Computed values

Formula; Space group; Functional; Result
La₂Ir₄InSi₃; P4̄m2, no. 115; r2SCAN meta-GGA; "nearest neighbours (Ir–Si) 2.38 Å; nearest neighbours (Ir–In) 2.62 Å; nearest neighbours (La–Ir) 3.17 Å"
Ba2LaMnSe5; Cmc21; r2SCAN+rVV10; "nearest neighbours (Mn–Se) 2.38 Å; nearest neighbours (La–Se) 2.87 Å; nearest neighbours (Ba–Se) 3.23 Å"
Rb₂PdHBr₆; C2/m, no. 12; r2SCAN+rVV10; "nearest neighbours (H–Br) 1.69 Å; nearest neighbours (Pd–Br) 2.47 Å; nearest neighbours (Rb–Br) 3.56 Å"
Tb₃Co₄Ge₁₃; Pm3̄n, no. 223; r2SCAN meta-GGA; "nearest neighbours (Co–Ge) 2.39 Å; nearest neighbours (Ge–Ge) 2.68 Å; nearest neighbours (Tb–Ge) 3.06 Å"
RbMgInBr₆; P3̄1c, no. 163; r2SCAN+rVV10; "nearest neighbours (Mg–Br) 2.67 Å; nearest neighbours (In–Br) 2.69 Å; nearest neighbours (Rb–Br) 3.37 Å"
Ca₂Cu₃In; Fmmm, no. 69; r2SCAN meta-GGA; "nearest neighbours (Cu–Cu) 2.42 Å; nearest neighbours (Cu–In) 2.61 Å; nearest neighbours (Ca–Cu) 3.07 Å; nearest neighbours (Ca–In) 3.20 Å"
monoclinic Na3YCl6; P21/c; r2SCAN+rVV10; "nearest neighbours (Y–Cl) 2.62 Å; nearest neighbours (Na–Cl) 2.69 Å"
La₃MnIn₃Ge₂; P6̄2m, no. 189; r2SCAN meta-GGA; "nearest neighbours (Mn–In) 2.90 Å; nearest neighbours (In–Ge) 2.96 Å; nearest neighbours (La–Mn) 3.13 Å"
NiSnF₆; C2/m, no. 12; r2SCAN+U; "nearest neighbours (Sn–F) 1.97 Å; nearest neighbours (Ni–F) 1.99 Å"
FeNi3Cu; P21/m; r2SCAN meta-GGA; "nearest neighbours (Fe–Ni) 2.45 Å; nearest neighbours (Ni–Ni) 2.47 Å; nearest neighbours (Ni–Cu) 2.48 Å"
SrMgGa₃; Cmcm, no. 63; r2SCAN meta-GGA; "nearest neighbours (Ga–Ga) 2.47 Å; nearest neighbours (Mg–Ga) 2.72 Å; nearest neighbours (Sr–Ga) 3.34 Å"
Sr₂Pb₂SmCu₃O₈; P4/mmm, no. 123; r2SCAN+U; "nearest neighbours (Cu–O) 1.86 Å; nearest neighbours (Pb–O) 2.14 Å; nearest neighbours (Sm–O) 2.44 Å; nearest neighbours (Sr–O) 2.57 Å"